Calculated properties

zinc-blende GaAs in F-43m, Bi on As's site, neutral / PBEsol / distance from Bi to Ga (the 4 nearest Ga) 2.64 Å / stretching force constant between Bi and Ga (the 4 nearest Ga) 6.5 eV/Å²